Calculated properties

r2SCAN+D3(BJ) run on Mg₂SiS₄ [Fd3̄m, #227] finished: static permittivity = 10.6
PBEsol run on ZrHfO₄ [Pc, #7] finished: static permittivity = 24.1; vs expt.: Hf0.5Zr0.5O2 (alloy, mixed orthorhombic/tetragonal): static permittivity 61 (298 K, 10 nm ALD film, oxygen-deficient (0.1 s ozone dose), 1 kHz, zero bias, small-signal capacitance)
r2SCAN run on AlCaNO [Pmc2₁, #26] finished: static permittivity = 9.0
PBEsol run on Li₂Cs₂SeTe [P4mm, #99] finished: static permittivity = 9.3
PBEsol run on ZnMoN2 [P63/mmc] finished: static permittivity = 33.0
PBEsol run on NaSrAs [F-43m] finished: static permittivity = 10.3
PBEsol run on InKO₂ [P6₃/mmc, #194], -1% (112̄0) biaxial strain finished: static permittivity = 10.1
r2SCAN+D4 run on Sr₂P₂O₇ [C2/m, #12] finished: static permittivity = 8.1; vs expt.: Sr2P2O7 (α, Pnma): static permittivity 7.1 (ceramic, microwave frequency)
r2SCAN run on ferroelectric TaLiO₃ [R3c, #161], -0.8% (101̄0) biaxial strain finished: static permittivity = 37.1; vs expt.: unstrained TaLiO3 (R3c): static permittivity 47 (298 K)
PBEsol run on Hf₃N₄ [C2/m, #12], -1.5% (001) biaxial strain (remark: doubtful) finished: static permittivity = 39.3; vs expt.: Hf3N4 (amorphous): static permittivity 30 (film, grown by atomic layer deposition)
PBEsol run on ZrAg₂Cs₂S₄ [C222, #21] finished: static permittivity = 9.3
r2SCAN run on monoclinic AlNbO4 [C2/m] finished: static permittivity = 12.4; vs expt.: static permittivity 12 (ceramic, microwave frequency)
r2SCAN+D3(BJ)-ATM run on CuK₄CsO₂Se [P4/mmm, #123], uniaxially strained by -0.75% along [001] finished: static permittivity = 7.8
PBEsol run on SnCa₂Se₂S [Imm2, #44], +0.75% (001) biaxial strain (remark: doubtful) finished: static permittivity = 43.5
r2SCAN+D3(BJ) run on WBi₆O₁₂ [R3̄, #148] finished: static permittivity = 51.3
PBEsol run on GaAlCaSe₄ [Ama2, #40] finished: static permittivity = 12.3